We ran r2SCAN on Ti₄SiN₂ (P6₃/mmc, #194) and found that its volume is 12.3 Å³/atom. We ran r2SCAN on CuAuSn (F-43m) and found that its volume is 19.0 Å³/atom. We ran r2SCAN+rVV10 on Sc7SbS5 (Cmcm) and found that its volume is 18.9 Å³/atom. When Ba₁₆Mn₇SnO₃₂ (C2/m, #12) is calculated with r2SCAN+U, the volume is 14.9 Å³/atom.